First-principles data

Compound & System & Method & Remark & Result \\
\hline
a free-standing (100) film of 6 cation layers cut from non-polar orthorhombic (Pbcn) Hf0.5Zr0.5O2 & indexed on a 4.9 × 5.7 × 5.2 Å cell, Hf and Zr in alternate planes, with 1 H2O taken up on each face per 30 Å² cell & r2SCAN+rVV10 & not checked against measurements & mean surface M–(μ_2-O) bond distance 1.98 Å; mean QTAIM charge of surface O with 2 nearest-neighbour cations -1.22 e; mean surface M–(μ_3-O) bond distance 2.10 Å; mean QTAIM charge of surface O with 3 nearest-neighbour cations -1.33 e; average M–OH bond length for surface OH coordinated to 1 cation 2.13 Å; mean QTAIM charge of surface OH with 1 nearest-neighbour cation -0.72 e \\
nonpolar o-phase (Pbcn) HfO2 (110) film with 3 layers of metal ions and vacuum on both sides & indexed on a 4.9 × 5.7 × 5.2 Å cell, bare & r2SCAN+rVV10 & not checked against measurements & mean surface M–(μ_2-O) bond distance 1.98 Å; mean QTAIM charge of surface O with 2 nearest-neighbour cations -1.25 e; mean surface M–(μ_3-O) bond distance 2.08 Å; mean QTAIM charge of surface O with 3 nearest-neighbour cations -1.34 e \\
a free-standing (001) film of 3 cation layers cut from polar orthorhombic (Pca21) ZrO2 & polar axis c, bare, faces named by its polarization as cut & r2SCAN+rVV10 & not checked against measurements; the film left that phase as it relaxed, and what it became depends on the search & mean d(M–O_2c) at the P⁻ surface 2.03 Å; average Bader charge of O bonded to 2 cations at the negative polar face -1.28 e; mean d(M–O_3c) at the P⁻ surface 2.11 Å; average Bader charge of O bonded to 3 cations at the negative polar face -1.33 e \\